r²SCAN ΔSCF on r²SCAN+rVV10 geometries gives a surface Hf atom (bonded to 6 O, and to O of the adsorbate; 1.6 Å below the adsorbate-free surface's top heavy atom; one of 2 alike) beside intact adsorbed SO2 on surface-hydroxylated m-HfO$_{2}$($\bar{1}$11) (2.3 OH_t and 2.3 OH_br per nm²) (surface coverage 0.76 nm⁻²) (remark: its lab check passed, but had no case like this; its calibration, in a metal, may not carry over; less sure for a transition metal in a compound) an E$_{B}$(Hf 4f7/2) (adsorbate-free surface E$_{vac}$ = 0, calibrated to one experimental line) of 21.63 eV.
DFT-PBEsol gives the band of the symmetric Mo-Cl stretch of Cl bonded to Mo (one mode per cell) at the reacting site before the step O-MoCl4* + N2H4 → O-MoCl3(NHNH2)* + HCl (earlier: MoCl5 binds at O-H and loses Cl as HCl) on (101) surface of α-cristobalite SiO$_{2}$ with 4.9 Q³ silanols/nm² (1.6 nm² per periodic cell) (remark: such values missed their lab check in r2SCAN+rVV10) a vibrational frequency in the harmonic approximation of 403 cm-1.